First-principles data

[HISS] interstitially incorporated O close to where an amorphous Al2O3 film meets bixbyite-phase In2O3(001), 7.5 Å into the bixbyite In2O3 from interface 1, bonded to 1 In + 2 O at charge +2, bonded to 4 In at charge -2 (remark: one site in one model; the same calculation in HSE06 missed its lab check): transition level above valence band of bixbyite In2O3 (+1/0) = 1.53 eV